Simulation summary

DFT-PBEsol predicts that the band of the bend of OH bonded to Si (the higher in wavenumber of 2 such; 2 modes per cell) at the reacting site after the step O-SiMe3* + Sn(NMe2)4 → O-Sn(NMe2)3* + SiMe3(NMe2) (earlier: SiMe3(NMe2) binds at O-H and loses NMe2 as HNMe2) on alpha-cristobalite SiO2 (101) surface carrying 4.9 × 10¹⁴ single silanols/cm² (1.6 nm² cell) (remark: not checked against measurements; the product may have lower forms; rough, from few k-points) has an infrared intensity (per cell, summed over both in-plane directions) of 73 km/mol.
r2SCAN+rVV10 gives the band of the torsion of CH3 bonded to C (mixed with the skeletal bend at N bonded to two C and Si; one mode per cell) at the reacting site before the step O-H* + O-SiH2(NEt2)* → (O)2SiH2* + HNEt2 (earlier: SiH2(NEt2)2 binds at O-H and loses NEt2 as HNEt2) on amorphous InGaZnO4 with 6.9 OH per nm² (1.2 nm² cell) (remark: not checked against measurements; one small patch, and a learned potential made the glass) an infrared intensity (per cell, field normal to the surface) of 0.0 km/mol.
r2SCAN+rVV10 gives the band of the Al-O stretch of OH bonded to two Al and Ru (one mode per cell) at the reacting site after the step O-H* + RuCp2 → O-Ru(C5H5)* + CpH on hydroxylated α-Al2O3(0001) (15.3 bridging OH/nm²) (1.4 nm² cell) (remark: not checked against measurements; the product may have lower forms; less sure, as it couples to atoms that were held) an infrared intensity (per cell, field normal to the surface) of 66 km/mol.
rev-vdW-DF2 gives the band of the antisymmetric Sn-H stretch of SnH3 bonded to Si (one mode per cell) at the reacting site after the step SnH4(g) → SnH3* + H* (at two bonded surface atoms (bare Si and bare Si)) on otherwise H-covered Si(110) (1.3 nm² cell) (remark: not checked against measurements; the product may have lower forms) an infrared intensity (per cell, field normal to the surface) of 0.0 km/mol.
rev-vdW-DF2 predicts that the band of the rock of CH3 bonded to C (mixed with the rock of CH2 bonded to C and N; the lower in wavenumber of 2 such; one mode per cell) at the reacting site before the step N-Hf(NH2)(NEtMe)2* + NH3 → N-Hf(NH2)2(NEtMe)* + HNEtMe (earlier: Hf(NEtMe)4 binds at N-H and loses NEtMe as HNEtMe, then NH3 replaces the grafted group's NEtMe with NH2, releasing HNEtMe) on β-Si3N4(0001) functionalized with NH2 at 6.0/nm² and NH at 6.0/nm² (1.5 nm² cell) (remark: not checked against measurements) has an infrared intensity (per cell, field normal to the surface) of 7.2 km/mol.
DFT-PBEsol gives the band of the Ga-N stretch of NH bonded to Ga and Hf (mixed with the Ga-N stretch of NH2 bonded to Ga and Hf; one mode per cell) at the reacting site after the step N-H* + HfCl4 → N-HfCl3* + HCl on GaN(10-10), with one NH2 on each top Ga and one H on each top N (1.0 nm² cell) (remark: not checked against measurements; the product may have lower forms; rough, from few k-points) an infrared intensity (per cell, summed over both in-plane directions) of 33 km/mol.
DFT-PBEsol predicts that the band of the symmetric Ru-Ti stretch of Ti bonded to two Cl and four Ru (mixed with the symmetric Ti-Cl stretch of Cl bonded to Ru and Ti; one mode per cell) at the reacting site after the step TiCl3* → TiCl2* + Cl* (earlier: TiCl4 dissociates at its bond to Cl) on Ru(0001) (clean) (1.0 nm² cell) (remark: not checked against measurements; the product may have lower forms) has an infrared intensity (per cell, field normal to the surface) of 9.3 km/mol.
rev-vdW-DF2 gives the band of the bend of OH bonded to Hf and two La (the highest in wavenumber of 3 such; one mode per cell) at the reacting site after the step O-H* + HfCl4 → O-HfCl3* + HCl on hydroxylated hexagonal La2O3(0001), with 10.0 OH per nm² (1.2 nm² cell) (remark: not checked against measurements; one of several forms of this termination; the product may have lower forms) an infrared intensity (per cell, field normal to the surface) of 69 km/mol.
r2SCAN+rVV10 predicts that the band of the Hf-F stretch of F bonded to Hf and W (mixed with the antisymmetric W-F stretch of F bonded to Hf and W; skeletal bend at W bonded to five F and two O; the lower in wavenumber of 2 such; one mode per cell) at the reacting site after the step O-H* + WF6 → O-WF5* + HF on hydroxylated (-111)-oriented monoclinic HfO2 surface with 2.3 × 10¹⁴ terminal and 2.3 × 10¹⁴ bridging OH per cm² (1.3 nm² cell) (remark: not checked against measurements; other bonds also changed, which the equation doesn't show; the product may have lower forms) has an infrared intensity (per cell, field normal to the surface) of 0.0 km/mol.